DFT results

BiSr2SbO6 in R-3 by rSCAN -> electron band mass 0.46 m₀
Mg2HfZrN4 in P2/m by PBEsol -> cell parameter a 5.424 Å, unit-cell edge length b 3.186 Å, unit-cell parameter c 5.518 Å, D_calc 6.929 g/cm^3, mean distance to the closest neighbouring atom 2.217 Å, lattice parameter β (conventional cell) 109.8 °